Simulation summary

crystal, case, method, initial length of the H–Si bond to the surface [Å], Bader charge on the kicked H atom before the kick [e]
H-passivated Si(111) (one H per top Si) with 1.7 per nm² of supplementary H, "recoil ejection of H from the surface, kick along the outward normal to the H atom, which has 1 H-Si bond to the surface and is outermost, 1.15 nm² cell at 0 K", DFT (r2SCAN), 1.50, -0.61